DFT results

La₂Pt₂Zn (P4/mbm, no. 127) | r²SCAN | number of electrons in occupied 5d states per La atom 2.3 | band center ε_5d − E_F of occupied La states -2.77 eV | number of electrons in occupied 4f states per La atom 0.2 | band center ε_4f − E_F of occupied La states -2.42 eV | number of electrons in occupied 5d states per Pt atom 9.0 | band center ε_5d − E_F of occupied Pt states -3.38 eV
Ba4AuS3 (Pmmm) | r²SCAN+rVV10 | formation energy -1.94 eV/atom
FeRhSi₂Y (I4̄m2, no. 119) | r²SCAN | average volume per atom 15.8 Å^3/atom
Sr2TcO3N (Cmcm) | r²SCAN | formation energy -2.20 eV/atom
BaNiPdSb₂ (I4̄m2, no. 119) | r²SCAN | absorptive part of the interband relative permittivity at 3 eV 6.4 | absorptive part of the interband relative permittivity at 5 eV 8.2
C₆H₂O₂F₄ (P2₁/c, no. 14) | r²SCAN | r2SCAN band gap without spin-orbit coupling 3.29 eV
Zr5RhZn4 (P4/mmm) | r²SCAN | unscreened plasma energy of the conduction electrons 2.72 eV | lowest principal unscreened plasma frequency 1.95 eV | ħω of the lowest plasmon 15.16 eV | solar absorptivity of the opaque material 43 % | visible transmittance T_vis at a film thickness of 10 nm 20 % | hyperbolic spectral bandwidth Δ(ħω) 0.00 eV
Sr2InGe2 (P4/mbm) | r²SCAN | EFG tensor eigenvalue V_zz for Sr 3.02 ×10²¹ V/m² | EFG asymmetry parameter η at the Sr site 0.10 | Sr quadrupolar coupling magnitude 22.3 MHz | highest nuclear quadrupole resonance frequency of strontium 3.71 MHz | EFG tensor eigenvalue V_zz for In -7.71 ×10²¹ V/m² | EFG asymmetry parameter η at the In site 0.00
scheelite GdNbO₄ | r²SCAN | shortest Nb–O bond length 1.87 Å | shortest Gd–O bond length 2.38 Å
Na3Y3PtO8 (R-3m) | HSE | computed smallest direct gap 3.56 eV | computed band-gap energy (incl. SOC) 3.44 eV | computed lowest direct bandgap including spin-orbit interaction 3.44 eV
Ag₃Pd₂Sr₃ (Cmcm, no. 63) | r²SCAN | density of states at the Fermi level 0.35 per eV per atom
Bi₂In₂La (Cmcm, no. 63) | r²SCAN+rVV10 | average partial charge on lanthanum by Bader partitioning 1.42 e | average partial charge on indium by Bader partitioning -0.01 e | average partial charge on bismuth by Bader partitioning -0.71 e
Po₂SSb₂ (R3̄m, no. 166) | r²SCAN+rVV10 | optical reflectivity R at 450 nm 70 % | optical reflectivity R at 550 nm 69 % | optical reflectivity R at 633 nm 66 % | optical reflectivity R at 650 nm 65 %
Al₂Fe₄La₃ (C2/m, no. 12) | r²SCAN | number of electrons in occupied 3p states per Al atom 2.5 | band center ε_3p − E_F of occupied Al states -2.23 eV
AlAu₂Ga (P2₁/c, no. 14) | r²SCAN | number of electrons in occupied 5d states per Au atom 9.6 | band center ε_5d − E_F of occupied Au states -5.41 eV | number of electrons in occupied 4s states per Ga atom 1.4 | band center ε_4s − E_F of occupied Ga states -5.97 eV | number of electrons in occupied 4p states per Ga atom 2.0 | band center ε_4p − E_F of occupied Ga states -3.62 eV
SrScSi4N7 (P63mc) | r²SCAN | average volume per atom 11.1 Å^3/atom